Computed values

LDA gives the Mg-Pd-Hg compound Mg4PdHg2 [R-3m] a DOS near E_F (about ±0.2 eV) of 0.307 states/eV per atom.
revTPSS predicts that the Pd-Pt-Ga compound Pd2PtGa2 [C2] has a DOS near E_F (about ±0.2 eV) of 0.198 states/eV per atom.
HSE gives RuPt5 [C2/m] (at 16 GPa) a DOS near E_F (about ±0.2 eV) of 0.939 states/eV per atom.
optB88-vdW predicts that the Li-Cu-Ag-Zn compound LiCuAg3Zn4 [Imm2] ((010) in-plane biaxial strain of +1%) has a DOS near E_F (about ±0.2 eV) of 0.272 states/eV per atom.
BEEF-vdW predicts that the Ca-In compound Ca2In [I4/mmm] (remark: doubtful) has a DOS near E_F (about ±0.2 eV) of 0.696 states/eV per atom and a structural energy difference relative to the P-62m form of 31.07 meV/atom.
PBEsol+SOC predicts that UCuP2 (uranium copper phosphide) [I4/mmm] (remark: doubtful) has a DOS near E_F (about ±0.2 eV) of 1.366 states/eV per atom, a largest local spin magnetic moment μ_spin of 1.060 μ_B and a magnitude of the largest atomic orbital magnetic moment of 1.223 μ_B.
r²SCAN gives the Hf-Cr-Pt compound Hf2CrPt [P4/mmm] a DOS near E_F (about ±0.2 eV) of 0.660 states/eV per atom, a Fermi-surface average of v_F of 4.140 10⁵ m/s, a spin polarisation of the electronic states near the Fermi level of -50.65 % and a largest local spin magnetic moment μ_spin of 1.292 μ_B.
optB88-vdW predicts that Nb2GeSTe [P3m1] has a DOS near E_F (about ±0.2 eV) of 0.535 states/eV per atom.
LDA predicts that Fe2Ba2OSe2Cl2 [I4/mmm] has a DOS near E_F (about ±0.2 eV) of 0.556 states/eV per atom, a spin polarisation of the electronic states near the Fermi level of -80.72 % and a largest local spin magnetic moment μ_spin of 3.416 μ_B.
LDA gives IrCu8 [I4/mmm] a DOS near E_F (about ±0.2 eV) of 0.467 states/eV per atom.
BLYP gives NiAg2In3 [P3m1] a DOS near E_F (about ±0.2 eV) of 0.383 states/eV per atom.
rVV10 gives Ti3MoC4 (titanium molybdenum carbide) [I4/mmm] a DOS near E_F (about ±0.2 eV) of 0.307 states/eV per atom.
rev-vdW-DF2 gives Nb2CSe2 [R-3m] (+2% biaxial strain in the (0001) plane, other dimensions held) (remark: doubtful: the average over energy may be far from the value at the Fermi level itself, and can even change the other way) a DOS near E_F (about ±0.2 eV) of 0.248 states/eV per atom.
r²SCAN+D3(BJ) gives Zr3S3Se2Te [P3m1] ((0001) in-plane biaxial strain of -0.8%) a DOS near E_F (about ±0.2 eV) of 0.180 states/eV per atom, an energy relative to the unstrained structure of 1.333 meV/atom and a mean biaxial stress (tension positive) of -1.010 GPa.
LAK gives NiCoGeSi [Pm] a DOS near E_F (about ±0.2 eV) of 0.293 states/eV per atom.
AM05 predicts that Au3In2 [Fddd] has a DOS near E_F (about ±0.2 eV) of 0.298 states/eV per atom.